First-principles data

| Formula | Space group | System | Method | Remark | ω_max(Γ) [1/cm] |
|---|---|---|---|---|---|
| SrMg2H6 | P4/mmm | at 8 GPa | optB86b-vdW | without LO-TO splitting | 2111 |
| MgHg3S4 | P3m1 | +6.75% shear strain between [1-100] and [0001] | r2SCAN meta-GGA | without LO-TO splitting | 345 |
| ZrTaFe2 | P4/mmm | - | HISS | doubtful; without LO-TO splitting | 207 |
| Ba2RuRhGe2 | P-4m2 | +1% uniaxial strain along [100], other dimensions held | HSE06 hybrid DFT | without LO-TO splitting | 267 |
| Cu2Ta3 | P-3m1 | - | MACE-MPA-0 (machine-learned potential) | without LO-TO splitting | 190 |
| Ag2HgSiS4 | Pmn21 | - | DFT (PBEsol) | without LO-TO splitting | 507 |
| Na2In2S3Se | C2 | - | DFT (PBEsol) | without LO-TO splitting | 325 |
| LaAg2GeSi | I4mm | +1.2% biaxial strain in the (001) plane | DFT (PBEsol) | without LO-TO splitting | 355 |